Computed values

Within LDA+SOC, W$_3$NbSe$_8$ (P$\bar{6}$m2) is found to have a density of states within about 0.4 eV of the Fermi level of 0.251 states/eV per atom.
Na$_3$CaYSe$_4$ (P$\bar{4}$3m) was studied in PET-OMat-S (machine-learned potential), where its formation energy equals -1.3 eV/atom.
Within DFT-PBEsol, Ni$_8$AgIn$_3$ (P$\bar{6}$m2) is found to have a lattice constant a of 4.250 Å, a lattice constant c of 10.16 Å, a density of 9.637 g/cm³ and a mean distance to the nearest neighbour of 2.473 Å.
scheelite-type yttrium orthovanadate (I4$_1$/a) (+2.4% biaxial strain in the (100) plane, other dimensions held) was studied in DFT-HSE06, where its calculated smallest direct gap equals 4.446 eV and its mean in-plane stress, positive in tension equals 7.159 GPa. As measured, unstrained YVO4 (I41/amd) has a band gap of 3.7 eV (host lattice of activated phosphor).